## Al6PAs2Sb3 (space group P3m1)
DFT-PBEsol results
elastic stiffness constant C33: 130.6 GPa
elastic stiffness constant C44: 25.84 GPa
VRH Poisson's ratio: 0.279
Vickers hardness H_V from an empirical formula: 4.891 GPa
longitudinal wave velocity of the polycrystalline aggregate: 5.249 km/s
transverse elastic wave velocity in the polycrystal: 2.907 km/s

## Cd1 Hg1 Mg2 Se4 (space group Pm), (100) in-plane biaxial strain of +0.5%
DFT (r2SCAN) results
lowest zone-centre optic mode frequency (negative when imaginary): 20.37 cm-1

## Mg1 Mo1 O4 Sc1 (space group Imma)
r2SCAN+D3(BJ) results
density of states N(E) averaged over approximately E_F ± 0.4 eV: 0.365 states/eV per atom

## C4 Ca1 N4 S4 Sr1 (space group C2)
hybrid DFT (HSE06) results
mass per unit volume: 2.277 g/cm³
mean nearest-neighbour distance: 1.506 Å
length of lattice vector a: 10.09 Å
b-axis length: 6.485 Å
c-axis lattice parameter: 8.028 Å
lattice parameter β (conventional cell): 89.36 deg

## Al1 Ni2 Sr1 (space group R3̄m)
PET-OMat-S (machine-learned potential) results
enthalpy of formation: -0.35 eV/atom

## AgSc2In (space group Pmmm)
DFT-PBEsol results
resistivity–mean free path product in the basal plane: 15.68 10⁻¹⁶ Ω m²
c-axis resistivity–mean free path product: 13.20 10⁻¹⁶ Ω m²

## Hf1 O4 Zr1 (space group Pmn2₁)
hybrid DFT (HSE06) results
calculated band gap E_g: 4.62 eV

## As1 In3 P1 Sb1 (space group Cm)
DFT (r2SCAN) results
remark: without LO-TO splitting
highest-frequency Γ mode without LO–TO splitting: 305 cm-1

## Al1 O2 S1 Y1 (space group P4mm)
LAK results
enthalpy of formation: -3.09 eV/atom

## Cd4 Mg2 S1 Se4 Te1 (space group C2/m), (001) in-plane biaxial strain of -1.5%
DFT (r2SCAN) results
lowest zone-centre optic mode frequency (negative when imaginary): 24.78 cm-1

## As2 Br1 C1 Cl1 Sr2 (space group Cm), uniaxial strain ∥ [010]: -1%
DFT-PBEsol results
lowest zone-centre optic mode frequency (negative when imaginary): 33.68 cm-1

## C2 Si1 W1 (space group Pmn2₁)
SG4 results
enthalpy of formation: 0.35 eV/atom

## Fe6Ir2RhAu3 (space group C2/m)
DFT (r2SCAN) results
mass per unit volume: 13.84 g/cm³
mean nearest-neighbour distance: 2.626 Å
length of lattice vector a: 9.212 Å
b-axis length: 5.537 Å
c-axis lattice parameter: 6.658 Å
lattice parameter β (conventional cell): 93.02 deg

## Ba2 Cr1 O4 (space group I4/mmm)
DFT (r2SCAN) results
transverse elastic wave velocity in the polycrystal: 2.539 km/s
elastic-constant Debye temperature T_D: 345.2 K

## Ni2 Pt1 W1 (space group I4̄m2)
DFT-PBEsol results
remark: without LO-TO splitting
highest-frequency Γ mode without LO–TO splitting: 255 cm-1

## Cu1 Ga1 Mg1 Y1 (space group F4̄3m)
PET-MAD-S 1.6 (machine-learned potential) results
bulk modulus K: 61 GPa

## Ba6 Mg1 S8 Zn1 (space group R32)
DFT (r2SCAN) results
effective mass of electrons: 0.90 mₑ

## TiNbVW (space group F-43m), at 4.5 GPa
DFT-PBEsol results
density of states N(E) averaged over approximately E_F ± 0.2 eV: 1.581 states/eV per atom
average electron speed at the Fermi level: 4.018 10⁵ m/s

## Ga1 P1 (space group P4₂/mnm)
DFT-PBEsol results
calculated band gap E_g: 1.05 eV
experiment: Ga1 P1 (phase not stated): band gap 2.24 eV (indirect, approximate)

## LuSbTe (space group I4/mmm)
DFT (r2SCAN) results
lowest zone-centre optic mode frequency (negative when imaginary): -41.36 cm-1

## O3 Pt1 Sr1 (space group P6₃22)
DFT (r2SCAN) results
remark: doubtful
effective mass of electrons: 1.59 mₑ

## Cu1 Ga1 Se1 Te1 (space group I2₁2₁2₁), (100) in-plane biaxial strain of +1.6%
DFT-PBEsol results
lowest zone-centre optic mode frequency (negative when imaginary): 58.32 cm-1

## V3Cu2 (space group I4/mmm)
mBEEF results
volume: 12.5 Å^3/atom

## Al1 Hf1 Ir1 Sr1 (space group F4̄3m)
OFR2 results
enthalpy of formation: -0.16 eV/atom